1. Hg4Te2SeS [I-42m]: r2SCAN+rVV10 calculated band gap including spin-orbit coupling 0.00 eV
2. Hf2Ga3 [Fdd2]: DFT (r2SCAN) calculated band gap including spin-orbit coupling 0.00 eV
3. Cu2HgGeTeSe3 [Cm]: r2SCAN+rVV10 calculated band gap including spin-orbit coupling 0.00 eV
4. Bi2Ta3S6 [P63/mcm, #193]: DFT (r2SCAN) calculated band gap including spin-orbit coupling 0.00 eV
5. D022 TaAl3 [I4/mmm]: DFT (r2SCAN) calculated band gap including spin-orbit coupling 0.00 eV [lab value: band gap 0 eV (metallic, no gap)]
6. D019 Mg3Sn: DFT (r2SCAN) calculated band gap including spin-orbit coupling 0.00 eV
7. Cu2CdSnTe2Se2 [Fmm2, #42]: r2SCAN+rVV10 calculated band gap including spin-orbit coupling 0.00 eV
8. Ba4Ir6O19 [I23]: DFT (r2SCAN) calculated band gap including spin-orbit coupling 0.00 eV
9. SrZnOsO5 [P-1, #2]: DFT (r2SCAN) calculated band gap including spin-orbit coupling 0.00 eV
10. Cu2HgSnSe4 [Pmn21, #31]: r2SCAN+rVV10 calculated band gap including spin-orbit coupling 0.00 eV [lab value: Cu2HgSnSe4 (tetragonal, I-42m): band gap 0.17 eV]